Computed values

[DFT (PBEsol)] ZnZr4In5 [P4/mmm], same cell size and shape as MgZr4In5: density of states within about 0.2 eV of the Fermi level = 0.601 states/eV per atom
[DFT (PBEsol)] Cr4IrCoSi2 [P-4m2] (remark: doubtful): net magnetic moment = 0.25 μB/atom
[MACE-MPA-0 (machine-learned potential)] VFe4AlSi2 [R-3m], R-3m ordered phase, 50% dissimilar pairs: shear modulus (Hill average) = 128.1 GPa, Young's modulus (Hill average) = 330.2 GPa, elastic constant C11 = 437.6 GPa, elastic constant C12 = 182.4 GPa, elastic constant C13 = 162.5 GPa, elastic constant C33 = 457.2 GPa
[hybrid DFT (HSE06)] Li2SnGeS4 [Cm], (100)-plane biaxial strain: -0.5% (remark: doubtful): hole mass (harmonic mean over directions) = 0.638 m_e
[DFT (PBEsol)] Cs2HfO3 [Cmce]: energy relative to the P21/c structure = -19.71 meV/atom
[mBEEF] TaNi3 [Pmmn]: density of states within about 0.2 eV of the Fermi level = 0.597 states/eV per atom
[DFT (PBEsol)] HgPbSe [P4/nmm]: volume = 27.5 Å³/atom
[DFT (r2SCAN)] Fe5Co6Ga [Cmmm]: lowest optical phonon at the zone centre (negative if imaginary) = 138.3 cm⁻¹
[MACE-MPA-0 (machine-learned potential)] MoRuIrO6 [P3m1]: volume = 10.2 Å³/atom
[r2SCAN+D3(BJ)] 1T-HfSe2 [P-3m1], +4.5% uniaxial strain along [1-100] (remark: doubtful: two programs disagree under rev-vdW-DF2): energy relative to the unstrained cell = 17.85 meV/atom
[DFT-LDA] ZrCo2Sb2 [P-3m1]: computed band gap = 0.00 eV
[DFT (PBEsol)] Na2MgI4 [Cmmm]: mean electron effective mass = 0.30 m_e
[TPSS] Pt3Te2 [R32]: computed band gap = 0.00 eV
[OFR2] Ba2Al3InO8 [P3]: volume = 15.7 Å³/atom
[DFT (r2SCAN)] KNp2Se6 [Immm]: formation energy = -1.43 eV/atom
[AFQMC] Na2O [R-3m]: cohesive energy = 2.959 eV/atom; vs experiment: Na2O (Fm-3m): cohesive energy 3.03 eV per atom (heats of formation)
[DFT (PBEsol)] PbNiBiF [P4/nmm], uniaxially strained by +0.75% along [001]: energy relative to the unstrained cell = 0.102 meV/atom, uniaxial stress, positive in tension = 0.125 GPa
[BEEF-vdW] In8Ge3 [C2/m], (001)-plane biaxial strain: +3.6%: computed band gap = 0.00 eV
[DFT (r2SCAN)] MnRh2WO8 [P2/m]: density = 7.540 g/cm³, mean distance to the nearest neighbour = 1.935 Å, lattice constant a = 4.557 Å, lattice constant b = 6.065 Å, lattice constant c = 4.563 Å, β of the conventional cell = 90.24 °
[DFT (r2SCAN)] Ge3Si4C3 [R3m]: lattice constant a = 3.150 Å, lattice constant c = 50.97 Å, density = 4.167 g/cm³, mean distance to the nearest neighbour = 2.045 Å
[HISS] NbHfSTe3 [P3m1]: computed band gap = 0.00 eV
[AM05] Na2In2S3Te [C2]: formation energy = -0.82 eV/atom
[DFT (PBEsol)] Ba2PbMnO6 [P-3m1], moments aligned in the same direction: lattice constant a = 5.785 Å, lattice constant c = 5.462 Å, density = 6.638 g/cm³, mean distance to the nearest neighbour = 2.100 Å
[SOGGA] Y2Mn2Ga2B [C2/m], -0.5% biaxial strain in the (100) plane: density of states within about 0.2 eV of the Fermi level = 0.620 states/eV per atom